Calculated properties

[DFT (r2SCAN)] SrCaAgSn (space group F-43m): reflectance (450 nm) = 55 %, reflectance (550 nm) = 44 %, reflectance (633 nm) = 54 %, reflectance (650 nm) = 54 %